Calculated properties

According to MACE-MPA-0 (machine-learned potential), Ca₈Mg₅Zn [No. 65] has a bulk modulus of 22 GPa. At the HSE level, Sc₃Te₄ [No. 12] shows a calculated band gap of 0.00 eV. At the LDA level, anatase TiO₂ shows a calculated band gap of 2.11 eV. In the lab, TiO2 (I41/amd) shows a band gap of 3.2 eV (anatase, bulk). At the r²SCAN level, TiPt₂Cu [No. 123] shows a formation energy of -0.77 eV/atom. At the r²SCAN level, a platinum-on-gold substitution (site 3 of 4) in Au₉CuIn₂ [No. 123] (1 in 18) shows a lattice constant a of 4.094 Å, a lattice constant c of 12.53 Å, a mean distance from the doped site to its 12 nearest neighbours of 2.932 Å and a change in volume per atom of -0.781 %. According to PBEsol+U, the (101̄0) facet of K₂MnGeF₆ [No. 148] (5.2 Å film) has a net magnetic moment of 0.50 μB/atom. According to r²SCAN, Zr₆NbC₇ [No. 166] has a density of states within about 0.4 eV of the Fermi level of 0.196 states/eV per atom. According to r²SCAN, the (100) surface of PbSnSe2 [P4/nmm] (4.4 Å film) has an electron affinity of 3.39 eV. According to r2SCAN+SOC, a neutral rhodium vacancy defect in Rh₂Pt [No. 139] (27-atom cell) has a density of states within about 0.4 eV of the Fermi level of 1.382 states/eV per atom. According to GGA-PBEsol, Mg3Y4Ru2 [P2/m] has a volume of 24.3 Å³/atom. At the r2SCAN+SOC level, the (10-10) surface of Sc4RhAu2Ag [R-3m] (6.8 Å film) (remark: doubtful: it includes the strain energy of another functional's geometry) shows a surface energy of 1.40 J/m2. According to GGA-PBEsol, SnGe [No. 216] has a calculated band gap of 0.00 eV.